Calculated properties

Task: estimate the PBEsol result for ZrO2: monoclinic ZrO2 with 2 C and 1 Y added, and 1 Zr removed, in charge state −1, structure 0c5823.
Answer: energy from the start -3.68 eV

Q: What does PBEsol give for Si: silicon with 1 As and 1 Sb added, and 3 Si removed, in charge state −1, structure 672dc7?
A: The energy from the start is -0.83 eV.